First-principles data

[transition-state theory on r2SCAN+rVV10] bare Cu(111), reaction [C6H5N]H* + Ru(EtCp)(NC4H4) → [C6H5N]Ru(NC4H4)* + EtCpH (Ru(EtCp)(NC4H4) = (ethylcyclopentadienyl)(pyrrolyl)ruthenium) at a full inhibitor layer of aniline (bound by aniline → C6H6N* + ½ H2; 5.4 per nm²), less one molecule per cell,, 1.48 nm² cell, gas at 10 Pa (remark: not checked against measurements; a lower path may exist; from a constrained structure, not a true saddle; with estimated vibrations): lg(A/s⁻¹) for the forward reaction of the adsorbed reactant, T = 250 °C = 13.4, base-10 logarithm of the unimolecular rate constant from the adsorbed state in s⁻¹ at 250 °C = -42.6